DFT results

r2SCAN+rVV10 gives ferroelectric Pca21-phase Hf0.5Zr0.5O2 with uncompensated V_O (1.56% of O sites) ((111) film at +2% biaxial strain, one quasi-random Hf16Zr16O63 cell, lowest unconstrained path found for polarization reversal in 32 formula units) (remark: not checked against measurements; the saddle is unconfirmed; may be too low; a path that begins at a vacancy wasn't tried) a transition-state energy for polarization switching, relative to the initial polar state of 18.4 meV per formula unit.

r²SCAN gives Pca2₁ Hf0.5Zr0.5O2 with Al on 12.5% and Mo on 6.25% of the cation sites (stress-free, one quasi-random Hf13Zr13Al4Mo2O64 cell, uniform polarization reversal with the polar and spacer layers swapping roles) (remark: not checked against measurements; another path to the same state is lower) a transition-state energy for polarization switching, relative to the initial polar state of 5.3 meV per formula unit.